First-principles data

Ag5Cl3IBr [#44] by GFN1-xTB (tight binding) -> V/N 23.8 Å³ per atom